Computed values

W (Im-3m), Re on W's site at the 1/2⟨111⟩ screw dislocation, Burgers vector 1/2⟨111⟩, line along ⟨111⟩, one defect per 8.2 Å of line by r2SCAN on PBEsol geometries (remark: this method missed its lab check) → defect–dislocation interaction energy, with attraction counted as positive 0.22 eV
GaN (P63mc), interstitial O at the threading screw (c-type) dislocation, Burgers vector [0001], line along [0001], lowest core structure found, one defect per 10.4 Å of line by dielectric-dependent r2SCAN hybrid on r2SCAN geometries (remark: the same calculation in r2SCAN missed its lab check in Si; the core shifts or is rebuilt, so it depends on the defects' spacing) → defect–dislocation binding energy at midgap EF, q = +2 at the core and q = 0 in the bulk, positive for attraction 4.03 eV
Ta (Im-3m, #229), Zn_Ta at the 1/2⟨111⟩ screw dislocation, b = 1/2⟨111⟩, line direction ⟨111⟩, defect spacing of 8.5 Å along the line by r2SCAN on PBEsol geometries (remark: this method missed its lab check) → defect–dislocation interaction energy, with attraction counted as positive 0.30 eV
AlN (P6₃mc, #186), substitutional Be on the Al site at a mixed-type threading dislocation with b = a + c, 1/3⟨11-23⟩ dislocation on (1-100), line parallel to [0001], energetically preferred core among those found, defect–defect distance along the line 10.0 Å by HSE06 on r2SCAN geometries (remark: the same calculation in r2SCAN missed its lab check in Si; may not be converged with the cell's size) → dislocation binding energy of the defect with charge -1, positive if attractive 2.08 eV, dislocation binding energy of the defect with charge 0, positive if attractive 2.71 eV
SiC (P63mc), Be on Si's site at the Si core of the basal 90° Shockley partial, 4H polytype, Burgers vector 1/3⟨1-100⟩, line along ⟨11-20⟩, glide plane (0001), core structure: glide set, with the double-period reconstruction, one defect per 12.3 Å of line by r2SCAN (remark: this method missed its lab check in Si) → defect–dislocation binding energy at midgap EF, q = 0 at the core and q = -2 in the bulk, positive for attraction 1.86 eV, dislocation binding energy of the defect with charge 0, positive if attractive 3.52 eV, dislocation binding energy of the defect with charge -1, positive if attractive 1.82 eV, dislocation binding energy of the defect with charge -2, positive if attractive 0.29 eV
AlSb (F-43m), Ge on Al's site at the Sb core of the 30° Shockley partial, Burgers vector 1/6⟨112⟩, line along ⟨110⟩, glide plane (111), core structure: glide set, with its core atoms paired along the line, one defect per 17.5 Å of line by HSE06 on r2SCAN geometries (remark: the same calculation in r2SCAN missed its lab check in Si; the core shifts or is rebuilt, so it depends on the defects' spacing; includes the potential of a charged line, which depends on the cell) → defect–dislocation binding energy at midgap EF, q = -1 at the core and q = +1 in the bulk, positive for attraction 0.24 eV, dislocation binding energy of the defect with charge +1, positive if attractive 0.02 eV, dislocation binding energy of the defect with charge -1, positive if attractive 1.13 eV
ZnSe (F-43m, #216), undissociated screw dislocation with interstitial Cu at its core,, b = 1/2⟨110⟩, ξ ∥ ⟨110⟩, lowest-energy core among those found, 16.0 Å of line per defect by dielectric-dependent r2SCAN hybrid on r2SCAN geometries (remark: the same calculation in r2SCAN missed its lab check in Si; the core shifts or is rebuilt, so it depends on the defects' spacing) → dislocation binding energy of the defect with charge +1, positive if attractive 0.98 eV
ZnO (P6₃mc, #186), vacancy on the O site at an a+c threading mixed dislocation (TMD), 1/3⟨11-23⟩ dislocation on (1-100), line parallel to [0001], energetically preferred core among those found, defect–defect distance along the line 10.4 Å by r2SCAN (remark: this method missed its lab check in Si; may not be converged with the cell's size) → dislocation binding energy of the defect with charge +2, positive if attractive 1.92 eV, dislocation binding energy of the defect with charge 0, positive if attractive 0.87 eV